Simulation summary

alpha-cristobalite SiO2 (101) surface carrying 4.9 × 10¹⁴ single silanols/cm², band of the skeletal bend at Zr bonded to three N and two O (mixed with the torsion of CH3 bonded to N; skeletal bend at N bonded to two C and Zr; one mode per cell) at the reacting site after the step Hf-O-H* + Zr(NMe2)4 → Hf-O-Zr(NMe2)3* + HNMe2 (earlier: HfCl4 binds at O-H and loses Cl as HCl, then H2O replaces the grafted group's Cl with OH, releasing HCl (three times)), 1.6 nm² cell / r2SCAN+rVV10 (remark: such values missed their lab check in r2SCAN+rVV10; the product may have lower forms; less sure, as it couples to atoms that were held) / harmonic vibrational wavenumber ν̃: 318 cm⁻¹ / harmonic wavenumber with deuterium substituted for hydrogen: 276 cm⁻¹
(110) surface of silicon covered by hydrogen atoms, band of the bend of GeH bonded to three Si (4 modes per cell) at the reacting site before the step H* + H* → H2(g) (at two top atoms that face each other across a trough (Ge-H and Ge-H)), 1.3 nm² cell / rev-vdW-DF2 / intensity-weighted centroid of the harmonic frequencies: 555 cm⁻¹
bare Au(111), band of the symmetric C-H stretch of CH3 bonded to Si (3 modes per cell) at the reacting site after the step SiMe3(NMe2) → SiMe3* + NMe2*, 1.2 nm² cell / rev-vdW-DF2 (remark: such values missed their lab check in r2SCAN+rVV10; the real surface's full reconstruction is left out; the product may have lower forms) / intensity-weighted centroid of the harmonic frequencies: 2915 cm⁻¹
β-Si3N4(10-10) functionalized with NH2 at 4.5/nm² and NH at 4.5/nm², gain peak (mostly the symmetric C-H stretch of CH3 bonded to Si) in the infrared difference spectrum (after less before, reacting groups only, field normal to the surface, 20 cm-1 line width) of the step N-H* + SiMe3(NMe2) → N-SiMe3* + HNMe2, 1.3 nm² cell / r2SCAN+rVV10 (remark: such values missed their lab check in r2SCAN+rVV10; the product may have lower forms) / harmonic vibrational wavenumber ν̃: 3012 cm⁻¹